Calculated properties

Q: What does DFT (LDA) give for La8Se3O (No. 8) (remark: doubtful: it includes the strain energy of another functional's geometry)?
A: The mixing energy relative to La2O and La2Se in the P63mc structure is 33.33 meV/atom.